formula & symmetry & functional & formation energy from the elements [eV/atom] \\
\hline
ordered MgPb$_{2}$I$_{5.5}$Br$_{0.5}$ & Pm & rVV10 & -1.13 \\